Relaxed structures from a DFT study of the reaction Ga-O-H* + SiCl4 → Ga-O-SiCl3* + HCl (next cycle's ligand exchange; following O-H* + GaMe3 → O-GaMe2* + CH4 and then O-GaMe2* + H2O → O-GaMe(OH)* + CH4 and then O-GaMe(OH)* + H2O → O-Ga(OH)2* + CH4; the grafted Ga is bonded to one O and one OH of the surface) on α-cristobalite SiO2(101) with 4.9 single silanols per nm²

They can include metastable forms, forms that only their symmetry keeps from distorting, and reference structures, such as a clean host or a free molecule. Many lattices were held, and may come from another functional. Learned potentials proposed many of the starting structures, and made any amorphous part.

A slab (3 Cl, 1 Ga, 16 H, 66 O and 33 Si atoms), relaxed in r2SCAN+rVV10 with the first 40 atoms held:
119
Lattice="12.8567 0 0 -2.0524 12.6918 0 0 0 25" pbc="T T F"
H 7.08 2.814 6
H 3.353 5.987 6
H -0.375 9.16 6
H 8.755 12.333 6
H 1.73 0.184 6.474
H 10.859 3.357 6.474
H 7.132 6.53 6.474
H 3.405 9.703 6.474
O 5.86 1.102 7.332
O 2.133 4.275 7.332
O 11.262 7.448 7.332
O 7.535 10.621 7.332
Si 6.589 2.542 7.355
Si 2.862 5.715 7.355
Si -0.866 8.888 7.355
Si 8.264 12.061 7.355
Si 2.254 0.294 7.843
O 9.266 0.518 7.774
Si 11.383 3.467 7.843
O 5.539 3.691 7.774
Si 7.656 6.64 7.843
O 1.812 6.864 7.774
Si 3.929 9.813 7.843
O 10.942 10.037 7.774
O 0 2.816 7.898
O 9.129 5.989 7.898
O 5.402 9.162 7.898
O 1.675 12.335 7.898
Si 5.232 0.017 8.345
O 2.383 1.84 8.29
Si 1.505 3.19 8.345
O 11.512 5.013 8.29
Si 10.634 6.363 8.345
O 7.785 8.186 8.29
Si 6.907 9.536 8.345
O 4.058 11.358 8.29
O 7.806 2.577 8.414
O 4.078 5.75 8.414
O 0.351 8.923 8.414
O 9.48 12.096 8.414
Si 9.108 1.721 8.852
O 10.409 2.676 8.867
Si 5.378 4.893 8.855
O 6.68 5.85 8.865
Si 1.649 8.063 8.851
O 2.953 9.019 8.867
Si 10.782 11.237 8.855
O -0.774 12.195 8.865
O 5.222 0.663 9.828
O 1.525 3.847 9.813
O 10.661 7.013 9.819
O 6.922 10.174 9.831
O 1.438 7.461 10.333
O 8.934 1.151 10.36
O 5.195 4.316 10.353
O 10.594 10.657 10.351
O 0.091 2.171 11.233
O 9.187 5.358 11.221
Si 4.532 0.435 11.269
Si 0.854 3.603 11.254
Si 9.98 6.772 11.256
O 5.455 8.524 11.253
Si 6.263 9.922 11.277
O 1.717 11.703 11.26
O 3.549 1.652 11.646
O -0.186 4.799 11.576
O 8.963 7.983 11.582
O 5.254 11.147 11.62
Si 9.43 1.387 11.886
Si 5.666 4.537 11.889
Si 1.924 7.679 11.862
Si 11.08 10.863 11.887
O 7.14 3.926 12.143
O 3.393 7.05 12.083
O -0.314 10.235 12.133
O 10.89 0.775 12.165
O 2.064 9.248 12.2
O -1.656 12.432 12.249
O 9.523 2.95 12.264
O 5.793 6.106 12.253
O 5.73 0.446 12.377
Si 12.452 1.133 12.384
O 2.014 3.658 12.373
Si 8.682 4.326 12.371
O 11.132 6.785 12.391
Si 4.923 7.461 12.369
O 7.415 9.951 12.412
Si 1.236 10.626 12.392
Si -0.403 5.915 12.734
Si 5.029 12.332 12.677
O 8.36 0.596 12.831
Si 3.319 2.794 12.791
O 4.617 3.764 12.843
O 0.871 6.908 12.823
Si 8.749 9.088 12.752
O 10.009 10.097 12.832
O -0.147 1.815 13.839
O 8.919 5.024 13.827
O 5.067 8.134 13.84
O 1.518 11.241 13.839
O -0.76 5.185 14.146
H 0.771 1.791 14.159
O 2.923 2.163 14.218
H 9.83 4.985 14.157
H 5.946 8.142 14.242
O 8.431 8.354 14.167
O 4.643 11.655 14.163
H -0.352 4.328 14.321
H 8.748 7.45 14.284
H 5.267 11.059 14.627
H 3.571 1.636 14.753
Ga 2.804 11.645 15.001
O 4.635 0.656 15.544
O 3.153 10.413 16.267
H 5.02 0.879 16.396
Cl 6.125 9.951 16.357
Cl 3.889 7.618 17.065
Si 4.217 9.609 17.108
Cl 4.254 10.224 19.041

A slab (3 Cl, 1 Ga, 16 H, 66 O and 33 Si atoms), relaxed in r2SCAN+rVV10 with the first 40 atoms held:
119
Lattice="12.8567 0 0 -2.0524 12.6918 0 0 0 25" pbc="T T F"
H 7.08 2.814 6
H 3.353 5.987 6
H -0.375 9.16 6
H 8.755 12.333 6
H 1.73 0.184 6.474
H 10.859 3.357 6.474
H 7.132 6.53 6.474
H 3.405 9.703 6.474
O 5.86 1.102 7.332
O 2.133 4.275 7.332
O 11.262 7.448 7.332
O 7.535 10.621 7.332
Si 6.589 2.542 7.355
Si 2.862 5.715 7.355
Si -0.866 8.888 7.355
Si 8.264 12.061 7.355
Si 2.254 0.294 7.843
O 9.266 0.518 7.774
Si 11.383 3.467 7.843
O 5.539 3.691 7.774
Si 7.656 6.64 7.843
O 1.812 6.864 7.774
Si 3.929 9.813 7.843
O 10.942 10.037 7.774
O 0 2.816 7.898
O 9.129 5.989 7.898
O 5.402 9.162 7.898
O 1.675 12.335 7.898
Si 5.232 0.017 8.345
O 2.383 1.84 8.29
Si 1.505 3.19 8.345
O 11.512 5.013 8.29
Si 10.634 6.363 8.345
O 7.785 8.186 8.29
Si 6.907 9.536 8.345
O 4.058 11.358 8.29
O 7.806 2.577 8.414
O 4.078 5.75 8.414
O 0.351 8.923 8.414
O 9.48 12.096 8.414
Si 1.644 8.063 8.847
Si 9.109 1.721 8.852
O 10.409 2.676 8.867
Si 5.377 4.893 8.855
O 6.68 5.849 8.866
O 2.954 9.014 8.868
Si 10.784 11.237 8.854
O -0.774 12.198 8.864
O 5.233 0.657 9.831
O 1.539 3.853 9.809
O 10.65 7.012 9.822
O 6.94 10.152 9.84
O 1.389 7.46 10.32
O 8.937 1.151 10.361
O 5.185 4.325 10.356
O 10.62 10.657 10.351
O 0.109 2.159 11.205
Si 0.871 3.589 11.247
O 9.212 5.347 11.242
Si 4.565 0.403 11.278
Si 9.999 6.766 11.273
O 5.488 8.499 11.275
Si 6.31 9.89 11.298
O 1.778 11.657 11.264
O -0.173 4.774 11.579
O 8.984 7.969 11.63
O 5.293 11.114 11.633
O 3.565 1.601 11.671
Si 1.923 7.637 11.836
Si 9.451 1.378 11.883
Si 5.666 4.517 11.893
Si -1.735 10.872 11.881
O 3.391 6.973 11.956
O 10.915 0.767 12.14
O 7.145 3.908 12.109
O -0.276 10.234 12.13
O 2.09 9.195 12.213
O -1.609 12.443 12.236
O 9.531 2.938 12.273
O 5.773 6.077 12.308
Si 4.891 7.431 12.338
O 5.771 0.418 12.38
Si 12.475 1.129 12.364
O 2.034 3.629 12.363
Si 8.681 4.311 12.375
O 11.171 6.773 12.386
O 7.455 9.916 12.434
Si 1.281 10.587 12.397
Si -0.383 5.886 12.742
Si 5.07 12.306 12.679
O 8.397 0.574 12.835
Si 3.329 2.76 12.796
O 4.633 3.722 12.847
O 0.906 6.863 12.83
Si 8.814 9.091 12.796
O 10.046 10.133 12.83
O -0.137 1.825 13.816
O 8.85 4.994 13.843
O 4.986 8.185 13.773
O 1.574 11.197 13.845
H 0.776 1.794 14.15
O 2.924 2.149 14.23
H 9.755 5.058 14.182
O -0.734 5.153 14.152
O 4.695 11.626 14.171
H -0.387 4.262 14.287
H 8.378 7.513 14.31
O 8.705 8.417 14.26
H 4.693 7.723 14.568
H 5.304 10.984 14.588
H 3.578 1.62 14.755
Ga 2.859 11.642 14.993
O 4.684 0.662 15.505
H 5.12 0.918 16.322
O 3.185 10.457 16.315
Cl 6.127 9.861 16.429
Cl 3.794 7.554 16.761
Si 4.204 9.535 17.083
Cl 4.161 9.85 19.08

A slab (3 Cl, 1 Ga, 16 H, 66 O and 33 Si atoms), relaxed in r2SCAN+rVV10 with the first 40 atoms held:
119
Lattice="12.8567 0 0 -2.0524 12.6918 0 0 0 25" pbc="T T F"
H 7.08 2.814 6
H 3.353 5.987 6
H -0.375 9.16 6
H 8.755 12.333 6
H 1.73 0.184 6.474
H 10.859 3.357 6.474
H 7.132 6.53 6.474
H 3.405 9.703 6.474
O 5.86 1.102 7.332
O 2.133 4.275 7.332
O 11.262 7.448 7.332
O 7.535 10.621 7.332
Si 6.589 2.542 7.355
Si 2.862 5.715 7.355
Si -0.866 8.888 7.355
Si 8.264 12.061 7.355
Si 2.254 0.294 7.843
O 9.266 0.518 7.774
Si 11.383 3.467 7.843
O 5.539 3.691 7.774
Si 7.656 6.64 7.843
O 1.812 6.864 7.774
Si 3.929 9.813 7.843
O 10.942 10.037 7.774
O 0 2.816 7.898
O 9.129 5.989 7.898
O 5.402 9.162 7.898
O 1.675 12.335 7.898
Si 5.232 0.017 8.345
O 2.383 1.84 8.29
Si 1.505 3.19 8.345
O 11.512 5.013 8.29
Si 10.634 6.363 8.345
O 7.785 8.186 8.29
Si 6.907 9.536 8.345
O 4.058 11.358 8.29
O 7.806 2.577 8.414
O 4.078 5.75 8.414
O 0.351 8.923 8.414
O 9.48 12.096 8.414
Si 1.644 8.063 8.847
Si 9.109 1.721 8.852
O 10.409 2.677 8.867
Si 5.377 4.893 8.856
O 6.681 5.849 8.866
O 2.954 9.014 8.868
Si 10.784 11.237 8.854
O -0.774 12.198 8.864
O 5.232 0.658 9.83
O 1.536 3.85 9.811
O 10.651 7.013 9.82
O 6.94 10.151 9.841
O 1.39 7.458 10.319
O 10.616 10.655 10.349
O 8.939 1.151 10.361
O 5.189 4.33 10.36
O 0.103 2.163 11.213
O 9.207 5.349 11.237
Si 4.561 0.406 11.276
Si 0.868 3.591 11.25
Si 9.995 6.768 11.269
O 5.483 8.502 11.278
Si 6.309 9.892 11.3
O 1.771 11.662 11.263
O -0.173 4.778 11.584
O 8.979 7.972 11.623
O 5.294 11.118 11.632
O 3.562 1.605 11.667
Si 1.921 7.641 11.834
Si 9.448 1.38 11.884
Si 5.664 4.523 11.898
Si -1.74 10.87 11.878
O 3.388 6.976 11.961
O 7.143 3.917 12.123
O -0.281 10.232 12.126
O 10.911 0.768 12.15
O 2.089 9.2 12.204
O -1.613 12.441 12.231
O 9.529 2.94 12.272
O 5.768 6.082 12.318
Si 4.887 7.437 12.344
O 5.766 0.421 12.378
Si 12.472 1.127 12.369
O 2.031 3.629 12.368
Si 8.683 4.315 12.375
O 11.163 6.777 12.385
O 7.452 9.916 12.438
Si 1.275 10.589 12.393
Si -0.388 5.894 12.742
Si 5.066 12.309 12.677
O 8.39 0.579 12.834
Si 3.328 2.76 12.797
O 4.63 3.724 12.848
O 0.9 6.872 12.829
Si 8.81 9.087 12.795
O 10.041 10.132 12.828
O -0.133 1.813 13.824
O 8.871 5.003 13.84
O 4.979 8.198 13.775
O 1.564 11.195 13.843
H 0.782 1.783 14.152
O 2.929 2.144 14.229
H 9.78 5.04 14.174
O -0.744 5.168 14.155
O 4.69 11.626 14.168
H -0.374 4.29 14.308
H 8.482 7.464 14.295
O 8.698 8.402 14.253
H 4.719 7.728 14.578
H 5.294 10.974 14.575
H 3.58 1.612 14.754
Ga 2.854 11.627 14.991
O 4.668 0.639 15.52
H 5.139 0.907 16.313
O 3.193 10.417 16.288
Cl 6.151 9.905 16.424
Cl 3.887 7.547 16.805
Si 4.235 9.544 17.082
Cl 4.176 9.909 19.07

A slab (3 Cl, 1 Ga, 16 H, 66 O and 33 Si atoms), relaxed in r2SCAN+rVV10 with the first 40 atoms held:
119
Lattice="12.8567 0 0 -2.0524 12.6918 0 0 0 25" pbc="T T F"
H 7.08 2.814 6
H 3.353 5.987 6
H -0.375 9.16 6
H 8.755 12.333 6
H 1.73 0.184 6.474
H 10.859 3.357 6.474
H 7.132 6.53 6.474
H 3.405 9.703 6.474
O 5.86 1.102 7.332
O 2.133 4.275 7.332
O 11.262 7.448 7.332
O 7.535 10.621 7.332
Si 6.589 2.542 7.355
Si 2.862 5.715 7.355
Si -0.866 8.888 7.355
Si 8.264 12.061 7.355
Si 2.254 0.294 7.843
O 9.266 0.518 7.774
Si 11.383 3.467 7.843
O 5.539 3.691 7.774
Si 7.656 6.64 7.843
O 1.812 6.864 7.774
Si 3.929 9.813 7.843
O 10.942 10.037 7.774
O 0 2.816 7.898
O 9.129 5.989 7.898
O 5.402 9.162 7.898
O 1.675 12.335 7.898
Si 5.232 0.017 8.345
O 2.383 1.84 8.29
Si 1.505 3.19 8.345
O 11.512 5.013 8.29
Si 10.634 6.363 8.345
O 7.785 8.186 8.29
Si 6.907 9.536 8.345
O 4.058 11.358 8.29
O 7.806 2.577 8.414
O 4.078 5.75 8.414
O 0.351 8.923 8.414
O 9.48 12.096 8.414
Si 9.109 1.721 8.851
O 10.409 2.677 8.867
Si 5.378 4.892 8.854
O 6.68 5.85 8.865
Si 1.649 8.063 8.851
O 2.953 9.02 8.866
Si 10.782 11.236 8.856
O -0.775 12.195 8.865
O 5.219 0.665 9.827
O 1.522 3.848 9.813
O 10.654 7.016 9.819
O 6.926 10.172 9.83
O 1.442 7.461 10.333
O 8.939 1.148 10.358
O 5.197 4.312 10.351
O 10.597 10.655 10.351
O 0.09 2.18 11.239
O 9.182 5.369 11.228
Si 4.531 0.445 11.27
Si 0.853 3.611 11.256
Si 9.976 6.782 11.258
O 5.455 8.535 11.268
Si 6.264 9.932 11.276
O 1.718 11.712 11.273
O 3.548 1.661 11.646
O -0.186 4.807 11.579
O 8.961 7.994 11.59
O 5.256 11.163 11.603
Si 9.436 1.391 11.882
Si 5.669 4.538 11.887
Si 1.929 7.683 11.862
Si 11.085 10.867 11.886
O 7.141 3.924 12.142
O 3.397 7.054 12.089
O -0.311 10.237 12.136
O 10.894 0.777 12.167
O 9.529 2.955 12.249
O 5.798 6.108 12.241
O 2.07 9.253 12.195
O -1.649 12.437 12.24
O 5.734 0.462 12.373
Si 12.456 1.135 12.387
O 2.014 3.668 12.374
Si 8.683 4.327 12.372
O 11.132 6.797 12.39
Si 4.928 7.462 12.377
O 7.415 9.97 12.412
Si 1.239 10.627 12.398
Si -0.402 5.927 12.733
Si 5.031 12.345 12.664
O 8.363 0.606 12.828
Si 3.319 2.804 12.793
O 4.619 3.771 12.844
O 0.874 6.916 12.823
Si 8.746 9.104 12.754
O 10.013 10.105 12.834
O -0.14 1.806 13.845
O 8.921 5.008 13.833
O 5.076 8.117 13.856
O 1.516 11.228 13.852
O -0.763 5.206 14.149
O 4.646 11.653 14.142
H 0.779 1.787 14.163
O 2.925 2.172 14.219
H 9.833 4.97 14.161
H 5.959 8.13 14.248
O 8.413 8.381 14.172
H -0.326 4.369 14.349
H 8.769 7.497 14.321
H 5.26 11.026 14.572
H 3.579 1.649 14.752
Ga 2.807 11.659 14.996
O 4.646 0.675 15.525
H 5.097 0.906 16.343
O 3.224 10.43 16.26
Cl 6.202 10.035 16.393
Si 4.384 10.336 17.332
Cl 4.568 12.086 18.371
Cl 4.101 8.818 18.624
